formula	symmetry	system	functional	remark	result
HfO₄Zr	Pc	F_O-Mg_Hf complex, chemically ordered alloy, most stable configuration at every charge state	DFT-HSE06	not checked against measurements	relaxation volume (charge -1, Fermi level at the valence band top) 0.8 Å³; relaxation volume (charge -1, Fermi level at the conduction band bottom) -0.9 Å³; slope of the formation energy with tensile biaxial strain in the (001) plane (charge -1, Fermi level at the valence band top) 16 meV/%; slope of the formation energy with tensile strain under uniaxial stress along [100] (charge -1, Fermi level at the valence band top) 19 meV/%
tetragonal (P42/nmc) ZrO2 with Ga on 6.25% of the cation sites and compensating vacancies on 1.56% of the O sites	-	clamped to the polar phase's (001) plane at 0% biaxial strain, in its own lowest orientation, one quasi-random Zr30Ga2O63 cell	r2SCAN+rVV10	not checked against measurements	mean optical permittivity 4.99
the reaction C2H4* + O* → CH2CH* + OH* on Rh(211)	-	-	rev-vdW-DF2	-	C-H distance in the transition state (breaking bond) 1.35 Å; H-O distance in the transition state (forming bond) 1.26 Å; magnitude of the transition state's imaginary frequency (rigid slab) 1416 cm-1; net Bader charge on the adsorbate in the transition state -0.77 e; zero-point correction to the forward barrier -0.18 eV
Sc4Ru7Ge6	Im-3m	r2SCAN structure	r2SCAN+SOC	-	mean Fermi velocity 2.25 ×10⁵ m/s
amorphous TiO₂ surface with an OH density of 4.1 nm⁻²	-	reaction Mo(cht)(CO)3 → Mo(cht)(CO)2* + CO (Mo(cht)(CO)3 = tricarbonyl(cycloheptatriene)molybdenum), in-plane cell area 1.46 nm², pressure of the gas 10 Pa	transition-state theory on HSE06-D3(BJ)//r2SCAN+rVV10	r2SCAN+rVV10 missed its lab check on sticking probabilities; one patch of a glass that a learned potential made; with estimated vibrations	Arrhenius activation energy of the reaction from the adsorbed state (250 °C) 1.71 eV; log10 of the rate constant of the reaction from the adsorbed state in s⁻¹ (250 °C) -3.8; log10 of the reverse rate constant in s⁻¹ (250 °C) 7.6; log10 of the reaction probability per collision (250 °C) -11.2
amorphous InGaZnO4 of low density (5.24 g/cm³)	-	Ga atom (bonded to 4 O; 3.22 Å from the defect) at interstitial H (charge +1; as a hydroxyl; nearest metals Zn at 2.6 Å, Zn at 2.6 Å, In at 2.8 Å, In at 2.9 Å and Ga at 3.2 Å)	DFT-r2SCAN	not checked against measurements; a learned potential made the glass; without the cell's charged background, about 0.2 eV higher per unit of positive charge; with the core hole its sign may differ	initial-state Ga 1s binding-energy shift (relative to its element's mean in the defect-free film) -0.17 eV; initial-state Ga 1s binding-energy shift (relative to the same atom without the defect) -0.07 eV
amorphous HfO2 with 6.7 OH per nm²	-	reaction Hf(NMe2)4 → HfC8H24N4(H)* (in which the surface's O-H bond parts, with what it took from the surface in brackets; Hf(NMe2)4 = tetrakis(dimethylamido)hafnium) at a full inhibitor layer of benzenethiol (bound by PhSH + OH* → C6H5S* + H2O; 4.2 per nm²), 1.19 nm² cell, gas at 10 Pa	transition-state theory on rev-vdW-DF2//r2SCAN+rVV10	not checked against measurements; an unconfirmed saddle; one patch of a glass that a learned potential made; other bonds change too; with estimated vibrations	Arrhenius activation energy of the reaction from the adsorbed state (250 °C) 2.54 eV; log10 of the rate constant of the reaction from the adsorbed state in s⁻¹ (250 °C) -14.6; log10 of the forward rate per site in s⁻¹, ignoring the reverse reaction (250 °C) -24.0
F_O in amorphous In-Ga oxide (In:Ga = 1:1)	-	O site with d(O–Ga) = 1.83 Å and d(O–In) = 2.11, 2.16 Å in the defect-free cell	DFT-r2SCAN	a learned potential made the glass; not checked against measurements; one site in one model; includes a lasting rearrangement of the glass	transition level below conduction band (+1/-1) -0.69 eV